{"formula": "Cl-terminated Si(100)-(2×1) (one Cl per dimer atom)", "case": "surface Si atom (bonded to Cl and 2 Si, and to C of the adsorbate; 1.8 Å below the adsorbate-free surface's top heavy atom; one of 2 alike) beside reacted C2H4 (inserted into a surface Si-Si bond), at a coverage of 0.85/nm²", "xc": "PBEsol ΔSCF on r2SCAN+rVV10 geometries", "remark": "other products may be lower", "core-level Si 2p3/2 binding energy (from the vacuum level of the adsorbate-free surface, calibrated to one measured line) [eV]": 105.82, "core-level Si 2p3/2 binding-energy shift (relative to the substrate's own line) [eV]": 0.81}
{"formula": "amorphous SiO2 surface with F at an areal density of 4.1 atoms/nm²", "case": "surface Si atom (bonded to F and 2 O, and to O of the adsorbate; 1.2 Å below the adsorbate-free surface's top heavy atom) beside reacted butanal (inserted into a surface Si-O bond), at a coverage of 0.69/nm²", "xc": "r2SCAN ΔSCF on r2SCAN+rVV10 geometries", "remark": "its lab check passed, but had no case like this; one small patch, and a learned potential made the glass; the surface is metastable, as it has a lower form; other products may be lower", "core-level Si 2p3/2 binding energy (from the vacuum level of the adsorbate-free surface, calibrated to one measured line) [eV]": 109.42, "core-level Si 2p3/2 binding-energy shift (relative to the substrate's own line) [eV]": -0.08, "initial-state part of the Si 2p3/2 shift (relative to the substrate's own line) [eV]": -0.29, "final-state (screening) part of the Si 2p3/2 shift (relative to the substrate's own line) [eV]": 0.21}